Compound; Space group; Theory; Result
Zr3Bi2Sb; Cmcm, #63; r²SCAN+rVV10; "integrated solar absorptance A_sol of an optically flat surface 49 %; localized surface plasmon resonance quality factor −ε1/ε2 at 532 nm 0.00; reflectance at 532 nm 49 %; daylight transmittance at a film thickness of 10 nm 23 %"
ScPtGe; Pnma, #62; r2SCAN; "integrated solar absorptance A_sol of an optically flat surface 49 %; localized surface plasmon resonance quality factor −ε1/ε2 at 633 nm 0.00; reflectance at 633 nm 44 %"
AuZnIn; F-43m; r2SCAN; "integrated solar absorptance A_sol of an optically flat surface 20 %; localized surface plasmon resonance quality factor −ε1/ε2 at 633 nm 1.90; reflectance at 633 nm 81 %; daylight transmittance at a film thickness of 10 nm 35 %"
LiAl2; I41/amd; r2SCAN; "integrated solar absorptance A_sol of an optically flat surface 22 %; localized surface plasmon resonance quality factor −ε1/ε2 at 300 nm 2.57; reflectance at 300 nm 82 %; daylight transmittance at a film thickness of 10 nm 10 %"
YRu2Si2; I4/mmm, #139; r2SCAN; "integrated solar absorptance A_sol of an optically flat surface 48 %; localized surface plasmon resonance quality factor −ε1/ε2 at 633 nm 0.00; reflectance at 633 nm 47 %; daylight transmittance at a film thickness of 10 nm 30 %; polarization contrast in reflectance at 633 nm 0 points; ⟨ε2^inter⟩ (λ = 800–2500 nm) 22.1"
Rh2B; Pnma, #62; r2SCAN; "integrated solar absorptance A_sol of an optically flat surface 36 %; localized surface plasmon resonance quality factor −ε1/ε2 at 250 nm 0.00; reflectance at 250 nm 38 %; daylight transmittance at a film thickness of 10 nm 18 %; polarization contrast in reflectance at 250 nm 8 points; middle principal plasma frequency normalised by the highest 0.96"
Ca2Mg2Hg; I4/mmm, #139; r2SCAN; "integrated solar absorptance A_sol of an optically flat surface 24 %; localized surface plasmon resonance quality factor −ε1/ε2 at 532 nm 2.04; reflectance at 532 nm 79 %; daylight transmittance at a film thickness of 10 nm 39 %; polarization contrast in reflectance at 532 nm 6 points"
V2Pd; P4/nmm, #129; r2SCAN; "integrated solar absorptance A_sol of an optically flat surface 36 %; localized surface plasmon resonance quality factor −ε1/ε2 at 633 nm 0.10; reflectance at 633 nm 63 %; daylight transmittance at a film thickness of 10 nm 15 %; polarization contrast in reflectance at 633 nm 3 points; ⟨ε2^inter⟩ (λ = 800–2500 nm) 51.8"
SrAu2Ga2; P4/nmm, #129; r2SCAN; "integrated solar absorptance A_sol of an optically flat surface 30 %; localized surface plasmon resonance quality factor −ε1/ε2 at 250 nm 0.00; reflectance at 250 nm 34 %; daylight transmittance at a film thickness of 10 nm 26 %; polarization contrast in reflectance at 250 nm 4 points"
CaAuGa; Pnma, #62; r2SCAN; "integrated solar absorptance A_sol of an optically flat surface 40 %; localized surface plasmon resonance quality factor −ε1/ε2 at 350 nm 0.48; reflectance at 350 nm 46 %; daylight transmittance at a film thickness of 10 nm 26 %; polarization contrast in reflectance at 350 nm 31 points; middle principal plasma frequency normalised by the highest 0.96"
CaPdPtGe2; I-4m2, #119; r2SCAN; "integrated solar absorptance A_sol of an optically flat surface 38 %; localized surface plasmon resonance quality factor −ε1/ε2 at 633 nm 0.51; reflectance at 633 nm 54 %; daylight transmittance at a film thickness of 10 nm 48 %; polarization contrast in reflectance at 633 nm 21 points; middle principal plasma frequency normalised by the highest 0.97"
silicon hexaboride (SiB6); R-3m, #166; r2SCAN; "integrated solar absorptance A_sol of an optically flat surface 63 %; localized surface plasmon resonance quality factor −ε1/ε2 at 555 nm 0.00; reflectance at 555 nm 28 %; daylight transmittance at a film thickness of 10 nm 64 %; polarization contrast in reflectance at 555 nm 8 points; middle principal plasma frequency normalised by the highest 1"
LiZrNi2; Fm-3m; r2SCAN; "integrated solar absorptance A_sol of an optically flat surface 39 %; localized surface plasmon resonance quality factor −ε1/ε2 at 350 nm 0.19; reflectance at 350 nm 49 %; daylight transmittance at a film thickness of 10 nm 30 %; polarization contrast in reflectance at 350 nm 0 points; middle principal plasma frequency normalised by the highest 1"
Y2GaS2; P4/nmm; r²SCAN+rVV10; "integrated solar absorptance A_sol of an optically flat surface 46 %; localized surface plasmon resonance quality factor −ε1/ε2 at 633 nm 0.00; reflectance at 633 nm 57 %; daylight transmittance at a film thickness of 10 nm 64 %; polarization contrast in reflectance at 633 nm 41 points"
ZrIn3SiTe; P4/nmm, #129; r2SCAN; "integrated solar absorptance A_sol of an optically flat surface 26 %; localized surface plasmon resonance quality factor −ε1/ε2 at 633 nm 0.87; reflectance at 633 nm 75 %; daylight transmittance at a film thickness of 10 nm 20 %; polarization contrast in reflectance at 633 nm 2 points"
YAl4B; P6/mmm, #191; r2SCAN; "integrated solar absorptance A_sol of an optically flat surface 33 %; localized surface plasmon resonance quality factor −ε1/ε2 at 250 nm 0.97; reflectance at 250 nm 64 %; daylight transmittance at a film thickness of 10 nm 20 %"
BiTaSe2; P-6m2, #187; r²SCAN+rVV10; "integrated solar absorptance A_sol of an optically flat surface 46 %; localized surface plasmon resonance quality factor −ε1/ε2 at 633 nm 0.00; reflectance at 633 nm 38 %"
marcasite-type copper diselenide; -; r²SCAN+rVV10; "integrated solar absorptance A_sol of an optically flat surface 52 %; localized surface plasmon resonance quality factor −ε1/ε2 at 633 nm 0.00; reflectance at 633 nm 30 %"
PtIn2; Fm-3m, #225; r2SCAN; "integrated solar absorptance A_sol of an optically flat surface 24 %; localized surface plasmon resonance quality factor −ε1/ε2 at 633 nm 2.20; reflectance at 633 nm 80 %; daylight transmittance at a film thickness of 10 nm 53 %; polarization contrast in reflectance at 633 nm 0 points; middle principal plasma frequency normalised by the highest 1"
Y4NiCu3Si4; P63/mmc, #194; r2SCAN; "integrated solar absorptance A_sol of an optically flat surface 43 %; localized surface plasmon resonance quality factor −ε1/ε2 at 633 nm 0.59; reflectance at 633 nm 57 %; polarization contrast in reflectance at 633 nm 23 points; middle principal plasma frequency normalised by the highest 1"
Pt2Si; P-62m; r2SCAN; "integrated solar absorptance A_sol of an optically flat surface 47 %; localized surface plasmon resonance quality factor −ε1/ε2 at 633 nm 0.00; reflectance at 633 nm 55 %; daylight transmittance at a film thickness of 10 nm 15 %; polarization contrast in reflectance at 633 nm 1 points; ⟨ε2^inter⟩ (λ = 800–2500 nm) 13.7"
Mg2PtGa; Fm-3m, #225; r2SCAN; "integrated solar absorptance A_sol of an optically flat surface 17 %; localized surface plasmon resonance quality factor −ε1/ε2 at 800 nm 1.50; reflectance at 800 nm 86 %; daylight transmittance at a film thickness of 10 nm 28 %; polarization contrast in reflectance at 800 nm 0 points"
Ba2MgAl3; R-3m, #166; r2SCAN; "integrated solar absorptance A_sol of an optically flat surface 38 %; localized surface plasmon resonance quality factor −ε1/ε2 at 633 nm 0.18; reflectance at 633 nm 58 %; daylight transmittance at a film thickness of 10 nm 25 %; polarization contrast in reflectance at 633 nm 6 points"
Ca2ThS3; P-3m1, #164; r2SCAN; "integrated solar absorptance A_sol of an optically flat surface 60 %; daylight transmittance at a film thickness of 200 nm 3 %"
platinum digermanide (PtGe2); Pnnm, #58; r2SCAN; "integrated solar absorptance A_sol of an optically flat surface 50 %; localized surface plasmon resonance quality factor −ε1/ε2 at 800 nm 0.00; reflectance at 800 nm 44 %; daylight transmittance at a film thickness of 10 nm 28 %; polarization contrast in reflectance at 800 nm 11 points; middle principal plasma frequency normalised by the highest 0.75"
KPt6B4; P-3m1, #164; r2SCAN; "integrated solar absorptance A_sol of an optically flat surface 46 %; localized surface plasmon resonance quality factor −ε1/ε2 at 633 nm 0.03; reflectance at 633 nm 48 %; daylight transmittance at a film thickness of 10 nm 34 %"
half-Heusler MgCuSb; F-43m, #216; r2SCAN; "integrated solar absorptance A_sol of an optically flat surface 57 %; localized surface plasmon resonance quality factor −ε1/ε2 at 250 nm 0.84; reflectance at 250 nm 61 %; daylight transmittance at a film thickness of 10 nm 24 %"
ZrTi3Sn2C2; P3m1, #156; r2SCAN; "integrated solar absorptance A_sol of an optically flat surface 47 %; localized surface plasmon resonance quality factor −ε1/ε2 at 450 nm 0.00; reflectance at 450 nm 48 %; polarization contrast in reflectance at 450 nm 4 points"
Ba4PtHg3; P4/mmm; r²SCAN+rVV10; "integrated solar absorptance A_sol of an optically flat surface 40 %; localized surface plasmon resonance quality factor −ε1/ε2 at 800 nm 0.72"
Ta2WTe6; P3m1; r2SCAN; "integrated solar absorptance A_sol of an optically flat surface 64 %; localized surface plasmon resonance quality factor −ε1/ε2 at 633 nm 0.00; reflectance at 633 nm 37 %; daylight transmittance at a film thickness of 10 nm 35 %"
CaNiAs; I41md; r2SCAN; "integrated solar absorptance A_sol of an optically flat surface 50 %; localized surface plasmon resonance quality factor −ε1/ε2 at 633 nm 0.56; reflectance at 633 nm 57 %; daylight transmittance at a film thickness of 10 nm 45 %; polarization contrast in reflectance at 633 nm 30 points; ⟨ε2^inter⟩ (λ = 800–2500 nm) 13.8"
BaMg4P; Cmmm; r2SCAN; "integrated solar absorptance A_sol of an optically flat surface 29 %; localized surface plasmon resonance quality factor −ε1/ε2 at 532 nm 1.19; reflectance at 532 nm 67 %; daylight transmittance at a film thickness of 10 nm 37 %; polarization contrast in reflectance at 532 nm 13 points; middle principal plasma frequency normalised by the highest 0.95"